crystal	case	functional	remark	result
gaseous As(NMe2)	name: (dimethylamido)arsenic	binary-encounter-Bethe (BEB) theory on Hartree-Fock orbitals with an ωB97M-V threshold	this method missed its lab check; a ground state's spin is unsure	peak total electron-impact ionization cross section 11.7 Å²
gaseous ZrCl4(SMe2)	name: tetrachloro(dimethyl sulfide)zirconium	binary-encounter-Bethe (BEB) theory on G0W0 levels//ωB97X-D3(BJ)	not checked against measurements	peak total electron-impact ionization cross section 28.0 Å²; electron energy at the peak of the ionization cross section 68 eV